ZnO, Mn_Zn defect, in the growth regime where the defect forms most readily / r²SCAN with HSE06 band edges / formation energy with the Fermi level at midgap -0.14 eV
MgTe (space group F4̄3m), Mgᵢ defect / r²SCAN+rVV10 with HSE06 band edges (remark: further charges may be stable) / zero-phonon energy for hole capture at a centre of charge +1 2.47 eV / relaxation energy for hole capture in charge state +1 0.78 eV / luminescence band maximum for radiative capture of a hole by the defect with charge +1 1.70 eV / emission linewidth at 300 K for hole capture by the +1 charge state 0.48 eV
CoRh₂Se₄(001) slab (space group C2/m), Rh termination above Se and, on the other side, Se termination above Co / r²SCAN / surface energy γ̄ (mean of top and bottom surfaces) 0.98 J/m2 / tensile surface stress averaged over both faces and all in-plane directions 1.8 N/m
InSiS₃ (space group C2/m), Vac_S defect, Wyckoff site 4i, x = 0.43, y = 0, z = 0.74 / DD-RSH-CAM / (0/−) charge transition level above the VBM 1.87 eV / (0/−) charge transition level below the CBM 0.74 eV / (−/2−) charge transition level above the VBM 2.12 eV / (−/2−) charge transition level below the CBM 0.49 eV
Mg₅ZnO₆ (space group C2/m), Znᵢ defect, in the growth regime where the defect forms most readily / r²SCAN with HSE06 band edges (remark: further charges may be stable) / defect formation energy of the +2 charge state for E_F at the valence band edge 0.22 eV / defect formation energy of the +1 charge state for E_F at the valence band edge 4.11 eV / defect formation energy of the 0 charge state for E_F at the valence band edge 8.66 eV
Mg₄TeSe₃ (space group R3m) / r²SCAN+rVV10 / distance between the nearest magnesium and selenium atoms 2.57 Å / distance between the nearest magnesium and tellurium atoms 2.72 Å
Na₄AgF₅ (space group Immm), Agᵢ defect / HSE06 / (+/−) charge transition level above the VBM 2.67 eV / (+/−) charge transition level below the CBM 1.01 eV
La₃NbO₇ (space group Cmcm), neutral Vac_Nb defect, Nb-rich regime / r²SCAN / E_form 15.24 eV
Bi₂In₄S₉ (space group P3̄c1), F_S defect, Wyckoff position 12g (0.03, 0.38, 0.92) / r²SCAN with HSE06 band edges (remark: further charges may be stable) / (+/−) charge transition level above the VBM 1.84 eV / (+/−) charge transition level below the CBM 0.11 eV
Nb2MoO8 (space group P1), F on O's site, site 1a at 1.0 0.55 0.0, in the growth that favours it most / r²SCAN with HSE06 band edges (remark: further charges may be stable) / defect formation energy of the +1 charge state for E_F at the valence band edge -2.46 eV
SrGaTaO₅ (space group C2/c), Vac_Ga defect / r²SCAN with HSE06 band edges (remark: further charges may be stable) / (3+/2+) charge transition level above the VBM 1.32 eV / (3+/2+) charge transition level below the CBM 3.90 eV / (2+/+) charge transition level above the VBM 1.78 eV / (2+/+) charge transition level below the CBM 3.44 eV / (+/2−) charge transition level above the VBM 1.78 eV / (+/2−) charge transition level below the CBM 3.44 eV
GeAsTe₃(101̄2) slab (space group P3̄1m), Te termination above Te, GeAs, Te and Te, from the bulk band edges / r²SCAN+rVV10 / electron affinity (EA) 4.37 eV
Sm₂OS₂(102̄) slab (space group P2₁/c), S termination above Sm / r²SCAN (remark: 4f levels left out) / calculated surface bandgap E_g 2.77 eV
Ca3TeO6 (space group P21/c), Sb on Te's site / r²SCAN with HSE06 band edges (remark: further charges may be stable) / full width at half maximum of the emission band at 300 K for electron capture at charge 0 0.68 eV
Al₁₇O₂₁N₃ (space group P1), Vac_N defect, 1a site (0.86, 0.09, 0.84), most favorable growth conditions for the defect / r²SCAN with HSE06 band edges (remark: further charges may be stable) / formation energy with the Fermi level at midgap 0.88 eV
petedunnite (CaZnSi₂O₆), N_O defect, 8f (0.15, 0.02, 0.01) / HSE06 / (+/0) charge transition level above the VBM 0.66 eV / (+/0) charge transition level below the CBM 5.52 eV / (0/−) charge transition level above the VBM 1.78 eV / (0/−) charge transition level below the CBM 4.39 eV